Computed values

We ran r2SCAN on V$_\text{Hf}^{0}$ (next to 3 C and 3 N) in Hf$_{4}$Cr$_{2}$CN$_{5}$ (P$\bar{3}$m1) (48-atom cell, μ$_{i}$ = μ$_{i}$(pure element)) and found that its formation energy is 4.1 eV.
We ran r²SCAN+rVV10 on MnPtSe3S (Pm) and found that its mean distance from Se to its 3 nearest neighbours is 2.500 Å and its mean distance from S to its 3 nearest neighbours is 2.391 Å.
We ran PBEsol on a (110)-oriented film of Zr$_{3}$Fe$_{2}$Rh (~9 Å thick ({110} of the parent cubic lattice)) and found that its lattice constant a is 4.488 Å, its lattice constant b is 9.534 Å, its mean distance to the nearest neighbour is 2.604 Å and its height between the outermost atoms is 6.853 Å.
We ran PBE0 on Ga$_\text{Li}^{0}$ (site 1 of 2) in ordered LiIn$_{0.5}$Ga$_{0.5}$Se$_{2}$ (I$\bar{4}$) (cell size N$_{atoms}$ = 40) and found that its calculated gap between filled and empty levels is 2.036 eV.